| compound | symmetry | system | theory | remark | result |
|---|---|---|---|---|---|
| Br2 Cl2 Hf1 | P2/c | Te(Br) center, sublattice concentration 1/12 | r2SCAN+D3(BJ) | - | net spin magnetic moment per cell 1 Bohr magnetons; largest atomic spin magnetic moment 0.515 Bohr magnetons |
| Cl6 In2 Na1 Sc1 | R3 | Te(Cl) center (next to 1 Na and 1 Sc), sublattice concentration 1/18 | r²SCAN | doubtful | net spin magnetic moment per cell 0.333 Bohr magnetons; largest atomic spin magnetic moment 0.103 Bohr magnetons |
| La2 O6 Pb1 Sn1 | R3 | P(O) center (3-fold site), sublattice concentration 1/24 | vdW-DF-C09 | - | net spin magnetic moment per cell 1 Bohr magnetons; largest atomic spin magnetic moment 0.457 Bohr magnetons |
| Pt2 S8 Sn1 Ti1 | P3m1 | Sn(i)^0 center, 36 atoms/cell | optB88-vdW | doubtful | net spin magnetic moment per cell 0.000 Bohr magnetons |
| KBa2BiO5 | Immm | P substituting for O (next to 1 Bi), 1 in 20 | r²SCAN | - | net spin magnetic moment per cell 1 Bohr magnetons; largest atomic spin magnetic moment 0.533 Bohr magnetons |
| pseudowollastonite-type strontium metasilicate | - | K(Sr) center (site 2 of 2), sublattice concentration 1/6 | PBEsol | - | net spin magnetic moment per cell 1 Bohr magnetons; largest atomic spin magnetic moment 0.083 Bohr magnetons |
| Ga4 O7 Sr1 | C2/c | P(O) center (site 1 of 4), sublattice concentration 1/14 | PBEsol | doubtful | net spin magnetic moment per cell 0.499 Bohr magnetons; largest atomic spin magnetic moment 0.150 Bohr magnetons |
| CaCu2GeS4 | I-42m | P substituting for S, 1 in 16 | r2SCAN+D3(BJ)-ATM | - | net spin magnetic moment per cell 1 Bohr magnetons; largest atomic spin magnetic moment 0.168 Bohr magnetons |
| Hf1 Se4 Ti1 | Imma | F(i)^0 center, 24 atoms/cell | HSE06 | doubtful | net spin magnetic moment per cell 0.250 Bohr magnetons; largest atomic spin magnetic moment 0.068 Bohr magnetons |
| Na5 O6 Pu1 | C2/m | F(O) center (site 1 of 2), sublattice concentration 1/18 | rVV10+U | - | net spin magnetic moment per cell 4 Bohr magnetons; largest atomic spin magnetic moment 2.182 Bohr magnetons |
| KAgZrF6 | P312 | neutral Ag interstitial, 27-atom cell | rMS-RPBEl | - | net spin magnetic moment per cell 1 Bohr magnetons; largest atomic spin magnetic moment 0.190 Bohr magnetons |
| Am1 Bi1 | R-3m | Pb(Bi) center, sublattice concentration 1/14 | PBEsol | - | net spin magnetic moment per cell 0.000 Bohr magnetons; largest atomic spin magnetic moment 6.330 Bohr magnetons |